tetragonal Cs2Rb2OBr2 (#139); vdW-DF2; cell volume per atom: 43 Å3/atom
monoclinic Ti2Ge2O7 (#12); PBEsol; cell volume per atom: 12 Å3/atom
orthorhombic CaO2 (#33), -1% biaxial strain in the (001) plane; PBEsol; cell volume per atom: 12 Å3/atom
tetragonal Al2CuLiSe4 (#82); r²SCAN; cell volume per atom: 22 Å3/atom